Simulation summary

ωB97M-V//ωB97X-D3(BJ) gives the gas-phase dissociative electron attachment e⁻ + HfCl3(NEtMe) → HfCl3 + NEtMe⁻ (remark: not checked against measurements) a reaction threshold energy from thermochemistry at 0 K of 3.65 eV.

r²SCAN-D4//ωB97X-D3(BJ) gives F atom loss from gaseous SiFCl2Br to form SiCl2Br (remark: not checked against measurements) a bond dissociation energy at 0 K of 6.36 eV.

DD-RSH-CAM predicts that Er on Ti's site in anatase TiO2 [I41/amd] (remark: this charge state isn't settled) has a d_min(Er–O), q = +3 of 2.04 angstrom, an erbium displacement from the lattice site in the +3 charge state of 0.56 angstrom, a d_min(Er–O), q = +1 of 2.12 angstrom, an erbium displacement from the lattice site in the +1 charge state of 0.09 angstrom, a d_min(Er–O), q = 0 of 2.13 angstrom and an erbium displacement from the lattice site in the 0 charge state of 0.03 angstrom.

PBEsol ΔSCF on HSE06 geometries predicts that an N atom (bonded to 1 H at 1.01 Å and 2 Si at 1.71 to 1.75 Å; 5.1 Å from the defect's centre; 2.9 Å into the amorphous Si3N4 from the interface) at an N vacancy (charge 0; spin moment 1 μB; 5.8 Å into the amorphous Si3N4 from the interface) in a stack of SiO2 over Si3N4 (remark: atoms' shifts narrowly missed their lab check; one small model of the interface; the mean of any spin-split line; atoms move off their sites) has a N 1s BE shift vs. the same atom without the defect of 0.10 eV.

r2SCAN predicts that 4H-SiC (P63mc) doped with aluminum to 3.0×10²¹ cm⁻³ (6.25% of the carbon sites) (periodic array of neutral dopants, site beside 4 Si (hexagonal), at the undoped r2SCAN lattice, site symmetry 3m, no spin-orbit coupling) (remark: not checked against measurements; another form is close in energy, and other methods may prefer it) has a calculated mean energy of the third-lowest minority-spin impurity band in the gap (above the valence band edge) of 2.22 eV, a calculated bottom of the third-lowest minority-spin impurity band in the gap (above the valence band edge) of 1.30 eV, a calculated top of the third-lowest minority-spin impurity band in the gap (above the valence band edge) of 2.92 eV, a filling of the third-lowest minority-spin impurity band in the gap of 50 %, a share on Al of the third-lowest minority-spin impurity band in the gap of 24 % and a share on Al's neighbors of the third-lowest minority-spin impurity band in the gap of 38 %.

HSE06-D3(BJ)//r²SCAN+rVV10 gives the reaction N-SiH2Cl* + NH2 → N-SiHCl* + NH3 (hydrogen abstraction by a radical; following N-H* + SiH2Cl2 → N-SiH2Cl* + HCl; the grafted Si is bonded to one NH of the surface) on β-Si3N4(0001) with 6.0 NH2 and 6.0 NH per nm² (1.50 nm² cell) a calculated HOMO–LUMO gap of the thin slab before reaction (including surface states) of 4.44 eV, a pre-reaction HOMO level of the slab relative to E_vac of -5.32 eV, an energy of the slab's lowest unoccupied state relative to the vacuum level before reaction of -0.88 eV, a calculated thin-slab E_g at the TS including surface states of 2.14 eV, a calculated band gap of the thin slab after the reaction step (surface states included, any gas-phase product removed) of 2.82 eV and an E_HOMO (slab, vs. vacuum, after reaction, any gas product removed) of -5.37 eV.

HSE06 predicts that interstitial C in ordered In0.125Al0.875N [Cm] (an ordered alloy, with the pure elements as reservoirs) (remark: a lower state may be missing; not checked against measurements) has a defect formation energy at mid-gap of 5.09 eV, a preferred defect charge q with the electron chemical potential at mid-gap of 1 e, an E_form at the VBM (q = +4) of -0.31 eV, an E_form at the VBM (q = +2) of 0.82 eV, an E_form at the VBM (q = +1) of 2.82 eV and an E_form at the VBM (q = 0) of 5.57 eV.

ωB97M-V//ωB97X-D3(BJ) gives gaseous ScH(OMe) (name: hydrido(methoxo)scandium) (remark: not checked against measurements) an adiabatic ionization energy of 6.06 eV.